silicon diselenide (P21/c) by r²SCAN+rVV10 -> hole effective mass along a 1.3 m₀, hole effective mass along the b axis 1.7 m₀, hole effective mass along the c axis 20 m₀
CrVO3 (P1) by r²SCAN+U -> m* of holes at 16° from the a-axis 4.5 m₀, effective mass of holes at an angle of 17° to [1−10] 9.6 m₀, mh* (12° from c*) 28 m₀
C24H34O14 (P-1) by r²SCAN+rVV10 -> effective mass of holes at an angle of 11° to [111] 17 m₀, effective mass of holes at an angle of 13° to [1−11] 43 m₀
BaSr2MoN4 (Pmn21) by r2SCAN -> hole effective mass along a 1.1 m₀, hole effective mass along the c axis 3.9 m₀, hole effective mass along the b axis 11 m₀
Rb3At2Br (Immm) by r²SCAN+rVV10 -> hole effective mass along a 0.83 m₀, hole effective mass along the b axis 3.4 m₀, hole effective mass along the c axis 3.9 m₀
FrRb2TaTe4 (I-42m) by r²SCAN+rVV10 -> m* of holes parallel to the (001) plane 1.1 m₀, hole effective mass along the c axis 1.0 m₀
NiAu2F8 (P21/c) by r²SCAN+U -> hole effective mass along the b axis 2.5 m₀, m* of holes at 28° from the a-axis 8.7 m₀, mh* (28° from c*) 24 m₀
KNaHfBr6 (P-31c) by r²SCAN+rVV10 -> m* of holes parallel to the (001) plane 19 m₀, hole effective mass along the c axis 3.1 m₀